First-principles data

r2SCAN+rVV10 gives C4H4Br4O4Pb3 in Pbcn an electron density-of-states effective mass of 4.7 m0, an effective density of states for electrons at T = 300 K of 2.6e+20 cm⁻³, an energy offset of the second conduction band from the first of 0.00 eV, a hole effective mass mh* of 2.0 m0, a mdh* of 3.0 m0 and a 300 K effective density of valence-band states NV of 1.3e+20 cm⁻³.
r2SCAN+U gives Co3H2NaO12P3 in C2/c an electron density-of-states effective mass of 23 m0, an effective density of states for electrons at T = 300 K of 2.9e+21 cm⁻³, an energy distance to the next-lowest conduction band with the same spin orientation of 0.37 eV, a hole effective mass mh* of 18 m0, a mdh* of 15 m0 and a 300 K effective density of valence-band states NV of 1.5e+21 cm⁻³.
r²SCAN predicts that AcIrH4 in C2/c has an electron density-of-states effective mass of 0.65 m0, an effective density of states for electrons at T = 300 K of 1.3e+19 cm⁻³, an energy offset of the second conduction band from the first of 1.37 eV, a hole effective mass mh* of 2.3 m0, a mdh* of 7.7 m0 and a 300 K effective density of valence-band states NV of 5.4e+20 cm⁻³.
r2SCAN+rVV10 predicts that ordered Cs0.5Rb0.25K0.25Br in P2/m has an electron density-of-states effective mass of 0.38 m0, an effective density of states for electrons at T = 300 K of 5.9e+18 cm⁻³, an energy offset of the second conduction band from the first of 0.60 eV, a hole effective mass mh* of 3.5 m0, a mdh* of 6.9 m0 and a 300 K effective density of valence-band states NV of 4.5e+20 cm⁻³.
r2SCAN+rVV10 predicts that RbLaHgTe3 (rubidium lanthanum mercury telluride) in Cmcm has an electron density-of-states effective mass of 0.25 m0, an effective density of states for electrons at T = 300 K of 3.2e+18 cm⁻³, an energy offset of the second conduction band from the first of 0.73 eV, a hole effective mass mh* of 0.61 m0, a mdh* of 0.86 m0 and a 300 K effective density of valence-band states NV of 2e+19 cm⁻³.
r²SCAN gives Ba2ThHfO6 (barium thorium hafnium oxide) in I4/m an electron density-of-states effective mass of 1.9 m0, an effective density of states for electrons at T = 300 K of 6.6e+19 cm⁻³, an energy offset of the second conduction band from the first of 0.00 eV, a hole effective mass mh* of 1.2 m0, a mdh* of 9.3 m0 and a 300 K effective density of valence-band states NV of 7.2e+20 cm⁻³.
r²SCAN gives Al2O8RaSi2 in P-3 an electron density-of-states effective mass of 0.47 m0, an effective density of states for electrons at T = 300 K of 8.2e+18 cm⁻³, an energy offset of the second conduction band from the first of 2.09 eV, a hole effective mass mh* of 5.8 m0, a mdh* of 15 m0 and a 300 K effective density of valence-band states NV of 1.4e+21 cm⁻³.
r²SCAN gives Lu3AlO6 in R-3 an electron density-of-states effective mass of 0.41 m0, an effective density of states for electrons at T = 300 K of 6.6e+18 cm⁻³, an energy offset of the second conduction band from the first of 0.50 eV, a hole effective mass mh* of 3.0 m0, a mdh* of 7.1 m0 and a 300 K effective density of valence-band states NV of 4.8e+20 cm⁻³.
r2SCAN+U predicts that O12P3V2 in P-1 has an electron density-of-states effective mass of 8.3 m0, an effective density of states for electrons at T = 300 K of 6e+20 cm⁻³, an energy distance to the next-lowest conduction band with the same spin orientation of 0.00 eV, an energy offset to the CBM of the other spin channel of 0.09 eV, a hole effective mass mh* of 28 m0 and a mdh* of 10 m0.
r2SCAN+rVV10 gives K2ZnSnTe4 (potassium zinc tin telluride) in I-42m an electron density-of-states effective mass of 0.31 m0, an effective density of states for electrons at T = 300 K of 4.3e+18 cm⁻³, an energy offset of the second conduction band from the first of 2.41 eV, a hole effective mass mh* of 0.68 m0, a mdh* of 1.9 m0 and a 300 K effective density of valence-band states NV of 6.8e+19 cm⁻³.
r2SCAN+rVV10 predicts that CuOsCl6 (copper osmium chloride) in C2/m has an electron density-of-states effective mass of 6.7 m0, an effective density of states for electrons at T = 300 K of 4.3e+20 cm⁻³, an energy distance to the next-lowest conduction band with the same spin orientation of 0.61 eV, a hole effective mass mh* of 2.5 m0, a mdh* of 8.4 m0 and a 300 K effective density of valence-band states NV of 6.2e+20 cm⁻³.
r2SCAN+rVV10 gives NaCu2ThCl8 (sodium copper thorium chloride) in P-1 an electron density-of-states effective mass of 18 m0, an effective density of states for electrons at T = 300 K of 1.9e+21 cm⁻³, an energy distance to the next-lowest conduction band with the same spin orientation of 2.92 eV, a mdh* of 15 m0, a 300 K effective density of valence-band states NV of 1.4e+21 cm⁻³ and an energy separation to the next valence band of the same spin of 0.36 eV.
r2SCAN+U predicts that Ba2BiCoO5 in Cmc21 has an electron density-of-states effective mass of 20 m0, an effective density of states for electrons at T = 300 K of 2.2e+21 cm⁻³, an energy distance to the next-lowest conduction band with the same spin orientation of 0.00 eV, a hole effective mass mh* of 9.0 m0, a mdh* of 10 m0 and a 300 K effective density of valence-band states NV of 8.1e+20 cm⁻³.
r2SCAN+rVV10 predicts that AuBaLaS2Te in Cmcm has an electron density-of-states effective mass of 1.3 m0, an effective density of states for electrons at T = 300 K of 3.9e+19 cm⁻³, an energy offset of the second conduction band from the first of 0.11 eV, a hole effective mass mh* of 0.65 m0, a mdh* of 1.4 m0 and a 300 K effective density of valence-band states NV of 3.9e+19 cm⁻³.
r2SCAN+rVV10 gives ordered Ba0.5Ca0.5PbCl4 in Pmmm an electron density-of-states effective mass of 0.48 m0, an effective density of states for electrons at T = 300 K of 8.5e+18 cm⁻³, an energy offset of the second conduction band from the first of 1.33 eV, a hole effective mass mh* of 1.6 m0, a mdh* of 2.0 m0 and a 300 K effective density of valence-band states NV of 7.3e+19 cm⁻³.
r²SCAN predicts that LaPdCrO6 (lanthanum palladium chromium oxide) in P-31c has an electron density-of-states effective mass of 2.5 m0, an effective density of states for electrons at T = 300 K of 1e+20 cm⁻³, an energy distance to the next-lowest conduction band with the same spin orientation of 0.00 eV, an energy offset to the CBM of the other spin channel of 1.04 eV, a hole effective mass mh* of 5.6 m0 and a mdh* of 8.3 m0.
r²SCAN predicts that CsHgScF6 (cesium mercury scandium fluoride) in P312 has an electron density-of-states effective mass of 1.0 m0, an effective density of states for electrons at T = 300 K of 2.5e+19 cm⁻³, an energy offset of the second conduction band from the first of 2.80 eV, a hole effective mass mh* of 13 m0, a mdh* of 15 m0 and a 300 K effective density of valence-band states NV of 1.5e+21 cm⁻³.
r²SCAN predicts that AgCuTiS3 (silver copper titanium sulfide) in P21/m has an electron density-of-states effective mass of 3.7 m0, an effective density of states for electrons at T = 300 K of 1.8e+20 cm⁻³, an energy offset of the second conduction band from the first of 0.08 eV, a hole effective mass mh* of 0.77 m0, a mdh* of 1.0 m0 and a 300 K effective density of valence-band states NV of 2.5e+19 cm⁻³.
r2SCAN+rVV10 predicts that Ba2FeS3 (barium iron sulfide) in Pnma has an electron density-of-states effective mass of 13 m0, an effective density of states for electrons at T = 300 K of 1.1e+21 cm⁻³, an energy distance to the next-lowest conduction band with the same spin orientation of 0.00 eV, a hole effective mass mh* of 4.4 m0, a mdh* of 3.6 m0 and a 300 K effective density of valence-band states NV of 1.7e+20 cm⁻³.
r2SCAN+rVV10 gives C20H44N4NiO4P2S4 in P-1 an electron density-of-states effective mass of 16 m0, an effective density of states for electrons at T = 300 K of 1.5e+21 cm⁻³, an energy offset of the second conduction band from the first of 1.16 eV, a mdh* of 18 m0, a 300 K effective density of valence-band states NV of 1.9e+21 cm⁻³ and an energy separation between the two highest valence bands of 0.13 eV.
r2SCAN+rVV10 predicts that Rb2TbHoTe4 (rubidium terbium holmium telluride) in P2/m has an electron density-of-states effective mass of 1.2 m0, an effective density of states for electrons at T = 300 K of 3.2e+19 cm⁻³, an energy offset of the second conduction band from the first of 0.01 eV, a hole effective mass mh* of 0.52 m0, a mdh* of 1.0 m0 and a 300 K effective density of valence-band states NV of 2.7e+19 cm⁻³.
r²SCAN predicts that CuNa2S3Sb in P21/c has an electron density-of-states effective mass of 0.74 m0, an effective density of states for electrons at T = 300 K of 1.6e+19 cm⁻³, an energy offset of the second conduction band from the first of 0.00 eV, a hole effective mass mh* of 1.4 m0, a mdh* of 4.2 m0 and a 300 K effective density of valence-band states NV of 2.2e+20 cm⁻³.
r2SCAN+U gives Sr4Fe3ReO12 (strontium iron rhenium oxide) in Im-3m an electron density-of-states effective mass of 11 m0, an effective density of states for electrons at T = 300 K of 8.6e+20 cm⁻³, an energy distance to the next-lowest conduction band with the same spin orientation of 0.00 eV, a hole effective mass mh* of 0.72 m0, a mdh* of 2.5 m0 and a 300 K effective density of valence-band states NV of 1e+20 cm⁻³.
r²SCAN gives Li2ScGaCl6 (lithium scandium gallium chloride) in R3 an electron density-of-states effective mass of 13 m0, an effective density of states for electrons at T = 300 K of 1.2e+21 cm⁻³, an energy offset of the second conduction band from the first of 0.02 eV, a hole effective mass mh* of 4.4 m0, a mdh* of 5.0 m0 and a 300 K effective density of valence-band states NV of 2.8e+20 cm⁻³.
r2SCAN+U predicts that Sr2LaMoO6 in P21/c has an electron density-of-states effective mass of 2.4 m0, an effective density of states for electrons at T = 300 K of 9.4e+19 cm⁻³, an energy distance to the next-lowest conduction band with the same spin orientation of 0.02 eV, a hole effective mass mh* of 6.4 m0, a mdh* of 8.9 m0 and a 300 K effective density of valence-band states NV of 6.6e+20 cm⁻³.
r²SCAN gives B5Be6CsNa2O15 in C2 an electron density-of-states effective mass of 0.58 m0, an effective density of states for electrons at T = 300 K of 1.1e+19 cm⁻³, an energy offset of the second conduction band from the first of 1.05 eV, a hole effective mass mh* of 11 m0, a mdh* of 9.4 m0 and a 300 K effective density of valence-band states NV of 7.3e+20 cm⁻³.
r2SCAN+rVV10 gives K3MgBr5 (potassium magnesium bromide) in I4/mcm an electron density-of-states effective mass of 0.36 m0, an effective density of states for electrons at T = 300 K of 5.4e+18 cm⁻³, an energy offset of the second conduction band from the first of 1.70 eV, a hole effective mass mh* of 2.6 m0, a mdh* of 2.2 m0 and a 300 K effective density of valence-band states NV of 8.2e+19 cm⁻³.
r2SCAN+rVV10 gives BrH2K3 in P-3m1 an electron density-of-states effective mass of 0.71 m0, an effective density of states for electrons at T = 300 K of 1.5e+19 cm⁻³, an energy offset of the second conduction band from the first of 1.19 eV, a hole effective mass mh* of 12 m0, a mdh* of 28 m0 and a 300 K effective density of valence-band states NV of 3.8e+21 cm⁻³.
r2SCAN+rVV10 predicts that K2CuVS4 (potassium copper vanadium sulfide) in Fddd has an electron density-of-states effective mass of 4.5 m0, an effective density of states for electrons at T = 300 K of 2.4e+20 cm⁻³, an energy offset of the second conduction band from the first of 0.00 eV, a hole effective mass mh* of 1.9 m0, a mdh* of 4.3 m0 and a 300 K effective density of valence-band states NV of 2.2e+20 cm⁻³.
r²SCAN predicts that GaLiO6Si2 clinopyroxene in C2/c has an electron density-of-states effective mass of 0.46 m0, an effective density of states for electrons at T = 300 K of 7.8e+18 cm⁻³, an energy offset of the second conduction band from the first of 2.55 eV, a hole effective mass mh* of 4.3 m0, a mdh* of 6.9 m0 and a 300 K effective density of valence-band states NV of 4.6e+20 cm⁻³.
r²SCAN gives LiAgBi2S4 (lithium silver bismuth sulfide) in P2/m an electron density-of-states effective mass of 0.37 m0, an effective density of states for electrons at T = 300 K of 5.7e+18 cm⁻³, an energy offset of the second conduction band from the first of 0.68 eV, a hole effective mass mh* of 0.35 m0, a mdh* of 0.53 m0 and a 300 K effective density of valence-band states NV of 9.8e+18 cm⁻³.
r2SCAN+U predicts that BaIn2CrF8 (barium indium chromium fluoride) in P-1 has an electron density-of-states effective mass of 0.72 m0, an effective density of states for electrons at T = 300 K of 1.5e+19 cm⁻³, an energy distance to the next-lowest conduction band with the same spin orientation of 0.86 eV, an energy offset to the CBM of the other spin channel of 0.03 eV, a hole effective mass mh* of 16 m0 and a mdh* of 7.7 m0.